DFT results

[r2SCAN] Cd2Hg3S3Se2 (R-3m, no. 166), keeping the Cd2Pb3S3Se2 lattice: mean nearest-neighbour distance = 2.898 Å, average Hg-site bond length (6 nearest neighbors) = 2.941 Å
[r2SCAN] Cu2Ni3Sn2 (Cm, no. 8), shear strain of +3% between the [100] and [010] directions: mean nearest-neighbour distance = 2.453 Å, minimum first-shell coordination distance d_min of Ni = 2.403 Å, longest Ni–neighbour distance in the first coordination sphere = 2.674 Å